Computed values

Q: What does r2SCAN+rVV10 give for pyridine adsorbed on AlN(10-10), with one NH2 on each top Al and one H on each top N (coverage 1.08 per nm², intact)?
A: The length of the shortest N-H···N H-bond, measured from the surface H atom to the acceptor is 2.28 Å.

Q: What does r²SCAN give for an O atom (bonded to 2 In and 2 Ga; 2.84 Å from the defect) at an O vacancy with one H 3.4 Å away (charge -1; as H on metal; the missing O was bonded to 3 In and 1 Ga; the metals nearest to the vacant site are In at 1.5 Å, In at 2.0 Å, Ga at 2.2 Å, In at 3.3 Å and Ga at 3.6 Å) in amorphous indium gallium oxide with an atomic In:Ga ratio of 1:1 (remark: such values missed their lab check; a learned potential made the glass; metals trap two of the electrons, and in HSE06 such forms are almost never as stable as charge +1)?
A: The ¹⁷O NMR quadrupolar coupling parameter C_Q is -2.35 MHz and the EFG asymmetry parameter η is 0.85.

Q: What does RPBE//rev-vdW-DF2 give for NiI adspecies on the Al termination of NiAl(100) (remark: the same calculation in rev-vdW-DF2 missed its lab check)?
A: The E_form (ref. Ni(s), HI(g), H₂(g)) is -2.28 eV.

Task: estimate the HSE06 on r2SCAN+rVV10 geometries result for a rutile TiO₂ supercell (24 formula units) containing 1 oxygen vacancy and 2 Sc substituting for Ti (lowest arrangement found, stress-free, space group P1) (remark: not checked against measurements).
Answer: computed VBM–CBM gap 3.63 eV

Task: estimate the HSE06//r2SCAN+rVV10 result for tetragonal SrTiO₃(001) (SrO termination), clean at the outset, carrying 5.0 adsorbed HBr per nm² (1.21 nm² cell) (remark: a rebuilt layer, which a real surface needn't reach).
Answer: ΔE_vac vs. the unmodified surface (referenced to the potential deep in the slab) 2.95 eV

Task: estimate the RPBE result for diffusion of the pair of substitutional B and a vacancy on Si sites along the coincidence interface of tetragonal MoSi2(110) with N-terminated TiN(111) (matched at 4:9 surface cells, rotated by 0.1°, TiN strained by 0.9% and 0.6%) (remark: the same calculation in r2SCAN missed its lab check; an idealized interface).
Answer: E_seg relative to the same defect in bulk MoSi₂ (negative = bound) -2.09 eV

Task: estimate the PW6B95-D3(BJ)//ωB97X-D3(BJ) result for the reactant complex (RC) for the ligand-exchange reaction TiHF₃ + AlH₃ → TiH₂F₂ + AlH₂F in the gas phase (singlet) (remark: not checked against measurements).
Answer: ΔH(298 K) relative to separated reactants -96.6 kJ mol⁻¹

Task: estimate the rev-vdW-DF2 result for the band of the C-C stretch of CH bonded to two C (mixed with the bend of CH bonded to two C; the highest in wavenumber of 4 such; 2 modes per cell) at the reacting site after the step Si-H* + SiPh(OMe)3 → Si-SiPh(OMe)2* + MeOH on Si(100)-(2×1) with the dangling bond of each dimer atom saturated by H (1.2 nm² cell) (remark: the product may have lower forms).
Answer: intensity-weighted centroid of the harmonic frequencies 1581 cm^-1

Q: What does r²SCAN give for interstitial hydrogen in low-density amorphous InGaZnO₄ (5.53 g/cm³) (168-atom sample no. 4, Fermi level at the conduction band minimum, against ½H2) (remark: a learned potential made the glass; the activation energy is too high, to judge by measurements; corrected for the glass's own relaxation)?
A: The E_f + Em (lowest formation energy, long-range migration barrier), q = +1 is 0.10 eV.

Task: estimate the binary-encounter-Bethe (BEB) theory on G0W0 levels//ωB97X-D3(BJ) result for gaseous CH2CHO (name: vinoxy radical) (remark: this method missed its lab check).
Answer: maximum of the total ionization cross section σ_ion(E) for electron collisions 6.36 Å²

Task: estimate the G0W0@ωB97X-D3(BJ)//ωB97X-D3(BJ) result for gaseous WCl5(OH2) (name: aquapentachlorotungsten) (remark: not checked against measurements).
Answer: ionization energy of occupied level 19, counted from the highest, degenerate levels grouped 24.5 eV, ionization energy of occupied level 20, counted from the highest, degenerate levels grouped 25.0 eV, ionization energy of occupied level 21, counted from the highest, degenerate levels grouped 25.6 eV and ionization energy of occupied level 22, counted from the highest, degenerate levels grouped 34.8 eV

Task: estimate the DD-RSH-CAM result for Nb on Zn's site in ZnTe in F-43m.
Answer: ZPL for capture of a valence-band hole (initial charge state 0) 1.57 eV, Franck–Condon shift for hole capture at charge 0 0.29 eV, average phonon energy ⟨ħω⟩ for hole trapping at a defect of charge 0 15 meV, lower bound on the HR factor for hole capture at charge 0 19.0, classical activation barrier to radiationless hole capture at a centre of charge 0 1.39 eV and PL band maximum ħω_max for radiative capture of a VBM hole in charge state 0 1.28 eV

Task: estimate the rev-vdW-DF2//r2SCAN+rVV10 result for the reaction H(g) → H(surface) on 4H-SiC(0001̄) with one H on each top C atom, after adsorbing 6.1 H per nm² (0.98 nm² cell) (remark: r2SCAN+rVV10 missed its lab check on metals; a rebuilt layer, which a real surface needn't reach; on the hexagonally stacked one of this polytype's two terraces).
Answer: mean energy change of the reaction on going from zero to this coverage -2.32 eV

Q: What does GGA-PBEsol give for W in fcc Rh (at the Σ3 (111)[11̄0] coherent twin STGB) (1.33 solute atoms per nm²) (remark: the same calculation in r2SCAN missed its lab check)?
A: The segregation energy at the most favorable segregation site, referenced to the lowest-energy bulk Rh site (negative means segregation is favorable) is -0.07 eV.

Q: What does a mean-field microkinetic model on rev-vdW-DF2 (worse than guessing on published processes) give for thermal ALD of CuAl2 on Al/Cu-terminated θ-CuAl2(101) from [CuI]3, then Al(CH3)3, then H2 (doses: 10 Pa for 2 s then 100 Pa for 10 s then 100 Pa for 10 s, with 5 s purges) (remark: this model missed its lab check; growth may be false or begin too cold, as the functionals may put it too far downhill; growth from the precursor alone may be false; saturation is unsure, as dense layers rebuild the surface; by-products leave only because the model's crowding weakens their binding; unlimited, CVD-like growth from an endless supply of gas, off the film's composition, with solid C favoured)?
A: The net areal density of Al atoms added per cycle at 200 °C is 0.00 atoms/nm², the net areal density of Cu atoms added per cycle at 200 °C is 300 atoms/nm², the net areal density of Al atoms added per cycle at 300 °C is 2.7 atoms/nm², the net areal density of Cu atoms added per cycle at 300 °C is 9300 atoms/nm², the net areal density of Al atoms added per cycle at 400 °C is 85 atoms/nm² and the net areal density of Cu atoms added per cycle at 400 °C is 27000 atoms/nm².

Q: What does GGA-PBEsol give for the band of the free O-H stretch of hydrogen-bonded OH2 bonded to Mg (one mode per cell) at the reacting site before the step Mg-O-H* + HfCl4 → Mg-O-HfCl3* + HCl (earlier: MgCp2 binds at O-H and loses Cp as CpH, then H2O replaces the grafted group's Cp with OH, releasing CpH) on α-cristobalite SiO2(101) with 4.9 single silanols per nm² (1.6 nm² cell) (remark: not checked against measurements; other bonds also changed, which the equation doesn't show; rough, from few k-points)?
A: The IR intensity per cell summed over both in-plane directions is 71 km/mol.

Task: estimate the LAK on r2SCAN geometries result for a Ga atom (bonded to 4 O; 2.80 Å from the defect) at an O vacancy holding one H (charge -1; as H on metal; the missing O was bonded to 1 Ga and 2 Zn; nearest metals Zn at 1.3 Å, Zn at 2.0 Å, Ga at 2.7 Å, Ga at 3.2 Å and Ga at 3.4 Å) in amorphous gallium zinc oxide with an atomic Ga:Zn ratio of 1:2 (remark: such values missed their lab check; a learned potential made the glass; metals trap two of the electrons, and in HSE06 such forms are almost never as stable as charge +1).
Answer: ⁷¹Ga quadrupolar coupling constant C_Q 18.0 MHz

Task: estimate the DD-r2SCAN + one-dimensional multiphonon theory with HSE06 coupling result for Ba on Hf's site next to Ta on Hf's site in monoclinic HfO2 in P21/c (net spin 1 μB at charge +2 and 0 μB at charge +1) (remark: the host also self-traps holes; from an extrapolated curve; such values missed their lab check badly, and real capture can be far faster).
Answer: direct multiphonon hole capture cross-section at 300 K, charge state +1 1.6e-16 cm²

Task: estimate the HSE06 on r2SCAN geometries result for an O atom (bonded to 3 In; 2.52 Å from the defect) at interstitial H (charge -1; as H on metal; nearest metals In at 1.7 Å, In at 1.8 Å, In at 2.7 Å, Zn at 3.4 Å and Zn at 3.6 Å) in amorphous indium zinc oxide with an atomic In:Zn ratio of 5:1 (remark: such values missed their lab check; a learned potential made the glass; usually not the lowest form at this charge).
Answer: ¹⁷O NMR quadrupolar coupling parameter C_Q 4.88 MHz

Q: What does r2SCAN ΔSCF on r2SCAN+rVV10 geometries give for a C atom (in C9H24N3Zr; bonded to 3 H and N; one of 3 alike) of the adsorbed product of the step O-H* + Zr(NEtMe)4 → O-Zr(NEtMe)3* + HNEtMe on hydroxylated α-Al₂O₃(0001) surface with 15.3 bridging OH groups per nm² (coverage 0.73 per nm²) (remark: its lab check passed, but had no case like this; the product may have lower forms)?
A: The BE(C 1s) relative to E_vac of the surface prior to adsorption (single-line experimental calibration) is 289.35 eV.

Q: What does r2SCAN + T-matrix give for F substituting for P in zinc-blende aluminum phosphide in F4̄3m (neutral, F relaxed off the site, like an interstitial beside a vacancy) (remark: not checked against measurements)?
A: The lowest resonant phonon-scattering frequency, sharp or broad, from the scattering phase shifts is 6.5 THz.

Q: What does RPBE//r2SCAN+rVV10 give for the reaction HBr(g) → Br(surface) + 1/2 H2(g) on initially bare W(110), after adsorbing 10.6 Br per nm² (0.85 nm² cell) (remark: r2SCAN+rVV10 missed its lab check)?
A: The mean energy change of the reaction on going from zero to this coverage is -0.84 eV.

Task: estimate the rev-vdW-DF2//r2SCAN+rVV10 result for the reaction N-SiH2(SiH3)* + NH3 → N-SiH2(NH2)* + SiH4 (co-reactant's ligand exchange; following N-H* + Si3H8 → N-SiH2(SiH3)* + SiH4; the grafted Si is bonded to one NH of the surface) on β-Si3N4(0001) with 6.0 NH2 and 6.0 NH per nm² (1.50 nm² cell) (remark: r2SCAN+rVV10 missed its lab check on barriers).
Answer: activation energy from the adsorbed state 1.13 eV, energy of the activated complex with the isolated reactants taken as zero 0.83 eV, reverse energy barrier from the product state before desorption 1.50 eV and overall energy barrier including desorption (largest rise from any state to a subsequent one) 1.13 eV

Q: What does r2SCAN+rVV10 on r2SCAN geometries give for one impact of a neutral 25 eV Xe atom on O/Mo(110) (2×1), θ = 0.5 ML, threefold-hollow adsorption (incident along the normal, on a line that passes 0.97 Å from Mo 0.1 Å below the top and 1.70 Å from Mo at the top, slab at 0 K) (remark: not checked against measurements; one trajectory, not a mean)?
A: The E(relaxed slab) + E(departed species at rest) − E(initial slab) − E(free projectile) is 0.59 eV.

Q: What does optB88-vdW//rev-vdW-DF2 give for AlH(CH₃)₂(ads) → AlH(CH₃)(ads) + CH₃(ads) on the Al-terminated (110) surface of Al₃Ta at a CH₃O precoverage of 8.6 nm⁻² (1.4 nm² cell) (remark: the same calculation in rev-vdW-DF2 missed its lab check on clean surfaces' barriers; the surface itself rearranges; the layer rearranges into a higher form than its reference, and a lower one may exist; an adsorbed state may be short-lived; the layer has a lower arrangement that the search missed; only an estimate, as no saddle converged)?
A: The activation energy from the adsorbed reactant is 1.30 eV.

Q: What does r2SCAN + one-dimensional multiphonon theory with HSE06 coupling give for Ru on Sn's site in rutile SnO2 in P42/mnm (net spin 3 μB at charge +1 and 2 μB at charge 0) (remark: other routes probably dominate; depends on where the coupling is taken; such values missed their lab check badly, and real capture can be far faster)?
A: The direct multiphonon hole capture cross-section at 300 K, charge state 0 is 9.9e-18 cm².

Q: What does rev-vdW-DF2 give for solid Mg(C12H27N2Si)2 (C12H27N2Si has SMILES CC(C)(C)[N-][Si](C)(C)CN1CCCCC1) (molecular crystal, space group P21/c, 4 formula units per primitive cell)?
A: The mass density is 1.129 g cm⁻³ and the unit cell dimension along the unique axis is 17.626 Å.

Q: What does HSE give for the Ca–vacancy complex (Ca_Ga–V_Ga) in GaN (gallium nitride) (net spin 1 μB at charge +1 and 0 μB at charge 0) (remark: the same atoms are lower as another defect; such values missed their lab check)?
A: The 0 K emission peak width (FWHM) for capture of a CBM electron by the +1 charge state is 0.42 eV.

Task: estimate the optB88-vdW//rev-vdW-DF2 result for Si₂Cl₆* on Co/Si-terminated CoSi(100) precovered with 6.8 Cl*/nm² (1.17 nm² cell) (remark: the same calculation in rev-vdW-DF2 missed its lab check on clean surfaces).
Answer: adsorption energy (negative values indicate binding) -0.67 eV

Q: What does rev-vdW-DF2//r2SCAN+rVV10 give for the reaction N-TiCl3* + N2H4 → N-TiCl2(NHNH2)* + HCl (co-reactant's ligand exchange; following N-H* + TiCl4 → N-TiCl3* + HCl; the grafted Ti is bonded to one N and two NH of the surface) on NH-terminated TiN(111) with NH at every N site of the next layer (0.93 nm² cell) (remark: r2SCAN+rVV10 missed its lab check on barriers)?
A: The activation energy from the adsorbed state is 1.54 eV, the ΔE‡ measured from the infinitely separated reactants is 0.58 eV, the ΔE‡_rev (referenced to an intermediate) is 0.07 eV and the overall energy barrier including desorption (largest rise from any state to a later one) is 1.87 eV.

Q: What does GGA-PBEsol give for the band of the bend of CH bonded to two C and Ir (mixed with the bend of CH bonded to two C and Pt; C-C stretch of CH bonded to two C and Pt; the highest in wavenumber of 6 such; one mode per cell) at the reacting site after the step Pt(MeCp)Me3 → Pt(MeCp)Me2* + Me* on adsorbate-free Ir(111) (1.0 nm² cell) (remark: not checked against measurements; other bonds also changed, which the equation doesn't show; the product may have lower forms)?
A: The IR intensity per cell with the field normal to the surface is 1.0 km/mol.

Task: estimate the G0W0@ωB97X-D3(BJ)//ωB97X-D3(BJ) result for gaseous ScCp2(SiH3) (name: bis(cyclopentadienyl)(silyl)scandium) (remark: not checked against measurements).
Answer: ionization energy of occupied level 1, counted from the highest, degenerate levels grouped 7.7 eV, ionization energy of occupied level 2, counted from the highest, degenerate levels grouped 8.8 eV, ionization energy of occupied level 3, counted from the highest, degenerate levels grouped 9.2 eV, ionization energy of occupied level 4, counted from the highest, degenerate levels grouped 9.3 eV, ionization energy of occupied level 5, counted from the highest, degenerate levels grouped 9.4 eV and ionization energy of occupied level 6, counted from the highest, degenerate levels grouped 11.0 eV